Nb3Mo4 [R3m], neutral Nb vacancy (site 2 of 3), 28-atom cell, Mo-rich; PBEsol (remark: doubtful); formation energy: 3.43 eV
orthorhombic Ba2CdSb2 [Cmc2_1, No. 36], neutral Ba self-interstitial (Ba_i), vs. pure elements, 30 atoms/cell; PET-OMat-S (machine-learned potential); formation energy: 0.64 eV
tetragonal Mg9InSn2 [P4/mmm, No. 123], neutral In antisite on the Sn site (InSn), vs. pure elements, 24 atoms/cell; r2SCAN; formation energy: 0.15 eV
Ca2Mg5Y [I4/mmm], neutral Ca interstitial, 32-atom cell, from the pure elements; HSE06 (remark: doubtful: it includes the strain energy of another functional's geometry); formation energy: 1.57 eV
trigonal SrSbAsO6 [P312, No. 149], neutral As self-interstitial (As_i), vs. pure elements, 27 atoms/cell; MACE-MPA-0 (machine-learned potential) (remark: doubtful); formation energy: 4.27 eV
trigonal ordered HfSe1.4Te0.6 [P3m1, No. 156], neutral Te vacancy (VTe) (site 1 of 3), vs. pure elements, 45 atoms/cell; rVV10; formation energy: 2.64 eV
tetragonal Pd3AgCu2 [P4/mmm, No. 123], neutral Pd vacancy (VPd) (8-fold site), vs. pure elements, 24 atoms/cell; r²SCAN+D3(BJ); formation energy: 1.46 eV
hexagonal Zr10Ga3Bi3 [P-62m, No. 189], neutral Ga antisite on the Zr site (GaZr) (next to 3 Bi, 2 Ga and 10 Zr), vs. pure elements, 32 atoms/cell; r²SCAN+D3(BJ)-ATM+SOC (remark: doubtful: it includes the strain energy of another functional's geometry); formation energy: 0.68 eV